Calculated properties

We ran r2SCAN + T-matrix and Boltzmann transport on As on O's site in MgO (Fm-3m) (neutral, 1 unpaired electron, 1e20 defects/cm³) (remark: this method missed its lab check; leaves out scattering by the defect's spin or reorientation) and found that its lattice thermal conductivity reduction at 300 K is 39 % and its increase in thermal resistivity at 300 K is 12 m K/kW. We ran DLPNO-CCSD(T)/CBS//B3LYP-D4 plus ωB97M-V/SMD solvation on the reaction of water with SiF$_3$–CH$_2$SiH$_3$ (model compound for SiC or SiCO) that cleaves the Si–C linkage in aqueous solution (in neat water with 3 additional explicit waters, associative route) (remark: this method missed its lab check) and found that its ΔG$_{RC}$ relative to isolated reactants (T = 25 °C) is 22.7 kJ mol⁻¹, its Gibbs free energy of the first transition state (Si-O bond formation) relative to the separated reactants at 25 °C is 40.3 kJ mol⁻¹, its Gibbs free energy at 25 °C of adduct intermediate Int1 referenced to the infinitely separated reactants is 31.4 kJ mol⁻¹, its G$_{rel}$ of the 2nd TS (H transfer, 25 °C, reference: reactants at infinite separation) is 41.1 kJ mol⁻¹, its relative free energy at 25 °C of the adduct formed as the second intermediate, with the sum of the isolated reactants set to zero is 35.7 kJ mol⁻¹ and its Gibbs energy of the third transition state relative to the separated reactants (Si-C breaks and H transfer, 25 °C) is 164.6 kJ/mol. When a Ga atom (bonded to 4 O; 3.37 Å from the defect) at an O vacancy holding two H (charge +2; as one H on metal and a hydroxyl; the missing O was bonded to 2 In and 1 Ga; nearest metals Ga at 1.9 Å, In at 2.3 Å, In at 2.3 Å, Ga at 3.6 Å and In at 3.7 Å) in amorphous ternary oxide containing indium and gallium in a mole ratio of 1 to 1 is calculated with HSE06 on r2SCAN geometries (remark: such values missed their lab check; a learned potential made the glass), the nuclear quadrupole coupling constant C_Q of ⁷¹Ga is 27.3 MHz. When the point defect $\mathrm{Cu_{In}}$ in zinc-blende InP (F$\bar{4}$3m, no. 216) (most stable geometry for each charge state) is calculated with DFT-HSE06, the P$_{min}$ (q = -1, E$_F$ at VBM), lowest principal value of the elastic dipole tensor P$_{ij}$ (P > 0 for expansion) is -9.9 eV, the elastic dipole tensor, middle principal component, q = -1, E$_F$ at VBM, positive if the defect expands the lattice is -5.8 eV and the highest elastic dipole principal value for the defect with charge -1, Fermi level at the top of the valence band (expansion positive) is -5.8 eV. We ran HISS on Cl_O in amorphous In-Zn oxide (In:Zn = 2:1) (site: O, original coordination: 4 In (2.10, 2.18, 2.26, 2.26 Å)) (remark: a learned potential made the glass; not checked against measurements; one site in one model; the ion has left its site, so it's more like an interstitial near a neutral vacancy) and found that its charge-state transition level (1+/1−) under the CBM is -0.77 eV. When ZnO (wurtzite), Li content 4.17% and In content 4.17% of cation sites (fully relaxed, single Zn$_{44}$Li$_2$In$_2$O$_{48}$ SQS, single domain) is calculated with r2SCAN+rVV10 (remark: not checked against measurements), the elastic stiffness C$_{11}$ is 199 GPa, the elastic stiffness C$_{12}$ is 125 GPa, the elastic stiffness C$_{13}$ is 111 GPa, the elastic stiffness C$_{33}$ is 203 GPa and the elastic stiffness C$_{44}$ is 35 GPa. When a $\mathrm{N_{O}}$-$\mathrm{Sr_{Hf}}$ pair in monoclinic HfO$_2$ (P2$_1$/c, no. 14) (charge +3, at a 3-fold site of O, C1 symmetry, local vibrational mode: the 2nd highest of 2, mainly a stretch of O-N) is calculated with RPBE at r2SCAN's lattice (remark: its lab check passed, but had no case like this), the harmonic vibrational frequency is 1115 cm⁻¹. When Fe on Ga's site in InGaZnO4 (P2/m) (Ga and Zn ordered in rows, charge 0, spin 5/2, about Cs symmetry, nucleus: Zn with 4 O at 1.97 to 2.00 Å, 3.32 Å from the atom with the most spin, mean of 2 alike) is calculated with DFT-HSE06, the quadrupole coupling constant of ⁶⁷Zn is -5.01 MHz, the electric field gradient asymmetry parameter is 0.45, the Voronoi spin population of the atom is 0.007 electrons, the s-orbital spin population in the atom's PAW sphere is 0.001 electrons, the net p-electron spin within the atom's projector augmented-wave sphere is 0.002 electrons and the atomic d spin population ρ$_d$ (PAW sphere) is 0.004 electrons. When the aqueous reaction H3PO4 + Sn(OH)3(OSn(OH)3) → Sn(OH)3(OP(O)(OH)2) + Sn(OH)4 (undissociated molecules at 1 mol/L in pure water, no explicit solvent) is calculated with r2SCAN-D4/SMD//B3LYP-D4 (remark: checked against only a few measurements), the free energy of reaction ΔG$_r$ (T = 25 °C) is -14.6 kJ mol⁻¹. When the gas-phase dissociative ionization e⁻ + MgMe(NH2) → MgMe + NH2⁺ + 2 e⁻ is calculated with r2SCAN-D4//ωB97X-D3(BJ) (remark: not checked against measurements), the thermochemical threshold at 0 K is 14.45 eV. When the reaction C6H6* → cyclo[CCHCHCHCHCH]* + H* on Al-terminated Al3Ti(110) is calculated with harmonic transition-state theory on RPBE//rev-vdW-DF2 (remark: the reactant is unbound in this method, so this means little), the log10 of the forward rate constant in s⁻¹ at 200 °C is -4.5, the log10 of the forward rate constant in s⁻¹ at 300 °C is -1.6 and the log10 of the forward rate constant in s⁻¹ at 400 °C is 0.5. When the gas-phase reaction TiCl4 + cyclo[CH2SiH2CH2SiH2] → Ti(CH2SiH2CH2SiH2Cl)Cl3 (second reactant: a molecular model of a carbosilane ring of two Si; surface modeled: a low-k organosilicate) is calculated with ωB97M-V//ωB97X-D3(BJ) (remark: not checked against measurements), the ΔH$_{rxn}$ at 298 K is -51.3 kJ mol⁻¹, the reaction free energy ΔG at 100 °C and 1 bar is 2.7 kJ mol⁻¹, the reaction free energy ΔG at 200 °C and 1 bar is 18.4 kJ mol⁻¹, the reaction free energy ΔG at 300 °C and 1 bar is 34.2 kJ mol⁻¹ and the reaction free energy ΔG at 400 °C and 1 bar is 49.9 kJ mol⁻¹. When Ge on Ga's site next to interstitial O in β-Ga2O3 (C2/m) (in its lowest form at each charge) is calculated with DFT-HSE06 (remark: the pair may not be bound; the supercell may bias an open shell's anisotropy; not checked against measurements), the rate of change of the formation energy with equibiaxial tensile strain in (001), charge +2, Fermi level at the top of the valence band is -136 meV/% and the strain derivative of the defect formation energy under uniaxial tension along [100], charge state +2, Fermi level at the VBM is -18 meV/%. When interstitial O at the Σ7 (321)[-111] symmetric tilt grain boundary in bcc W (one O atom per 0.38 nm² of boundary, pulled along its normal at 0 K with the lateral lattice held, 60-site bicrystal 5.5 Å across at its narrowest with boundaries 13 Å apart) is calculated with DFT-PBEsol (remark: not checked against measurements; too small to tell from the scatter between runs), the change in ideal tensile strength relative to the clean grain boundary is -7.4 %. When a surface Mo atom (bonded to O and 10 Mo, and to O of the adsorbate; 1.1 Å below the adsorbate-free surface's top heavy atom) beside intact adsorbed EtOH on Mo(110) with half a monolayer of O adsorbed at three-fold hollows in a (2×1) pattern (coverage 0.89 × 10¹⁴ cm⁻²) is calculated with RPBE ΔSCF on r2SCAN+rVV10 geometries, the Mo 3d5/2 BE (vs. E$_F$, one-point calibration to experiment) is 228.14 eV and the ΔBE(Mo 3d5/2) vs. the substrate peak is 0.24 eV. We ran B2GP-PLYP-D3(BJ)//ωB97X-D3(BJ) on gas-phase negative ion formation via e⁻ + CF$_3$CHO → CF$_3$CO + H⁻ (parent molecule: trifluoroacetaldehyde) (remark: not checked against measurements) and found that its thermochemical threshold at 0 K is 3.31 eV.